Simulation summary

When Pd(110) (5.6 Å thick film) is calculated with LDA (remark: doubtful: it includes the strain energy of another functional's geometry), the surface energy γ is 2.26 J/m². In experiments on Pd (fcc, Fm-3m), the mean surface energy is 2.1 J/m².